Formula, Space group, Case, Functional, Remark, Ionisation energy [eV]
GeBiSbTe₄, R3m, "two-dimensional structure, 1L nanosheet", GGA-PBE, doubtful, 4.64